DFT results

4H-silicon carbide, Ba atom occupying a C lattice site, at the 2b Wyckoff position with 4 Si nearest neighbours, average distance 1.88 Å; DD-RSH-CAM; d_min(Ba–Si), q = +2 2.74 angstrom; off-centre displacement of the Ba atom at charge +2 0.03 angstrom; d_min(Ba–Si), q = +1 2.75 angstrom; off-centre displacement of the Ba atom at charge +1 0.01 angstrom; d_min(Ba–Si), q = 0 2.76 angstrom; off-centre displacement of the Ba atom at charge 0 0.06 angstrom